LaSbTe (Pnma, no. 62); r²SCAN; electron-phonon coupling λ with 0.1 electrons per atom in r2SCAN 0.24; logarithmic mean energy of the phonons that couple with 0.1 electrons per atom in r2SCAN 9.3 meV; superconducting temperature by anisotropic theory with 0.1 electrons per atom in r2SCAN 0.0 K; superconducting temperature with 0.1 electrons per atom in r2SCAN 0.0 K
TaTi4C4 (I4/m, no. 87); r²SCAN+rVV10; formation energy -0.92 eV/atom
wurtzite AlN (P63mc); Boltzmann equation in r²SCAN; share of the lattice thermal conductivity that is tunnelling between modes at 300 K by the Boltzmann equation in r2SCAN 0.00 %; ratio of the best direction's lattice thermal conductivity to the worst's at 300 K by the Boltzmann equation in r2SCAN 1.11; lattice thermal conductivity in its worst direction at 300 K by the Boltzmann equation in r2SCAN 308.54 W/(m K); mean width of the phonons, as a share of their frequency, at 300 K by the Boltzmann equation in r2SCAN 0.20 %; mean lattice thermal conductivity in r2SCAN at 300 K 330.6 W/(m K) [observed: thermal conductivity = 170 W/(m K) (packaging material)]
bismuth scandate (R3c, no. 161); r²SCAN+rVV10; shear modulus 44 GPa; Young's modulus 116 GPa